DFT results

hexagonal Re in P6_3/mmc, no. 194, slip by 1/3[1-100] on the (0001) plane, 3% out-of-plane tensile strain, with work against the resulting constant stress counted in the energy by RPBE on r2SCAN geometries (remark: not checked against measurements; the crystal is soft or unstable, so it depends on the cell's height) -> unstable stacking fault energy γ_usf with relaxation only normal to the slip plane 535 mJ/m², generalized stacking fault energy (GSFE) at the end of the slip path, relaxed only normal to the fault plane 172 mJ/m²
hexagonal GaN in P6_3mc, no. 186, slip by 1/3[-12-10] on the (10-10) plane, interplanar spacing at the slip plane 1.82 Å, 2% biaxial tensile strain in the slip plane by DFT (r2SCAN) (remark: not checked against measurements) -> unstable stacking fault energy γ_usf with relaxation only normal to the slip plane 2660 mJ/m², normalized displacement at the GSFE curve maximum, with atoms relaxed only normal to the fault plane 0.5, ideal shear strength (atoms relaxed only normal to the slip plane) 27.17 GPa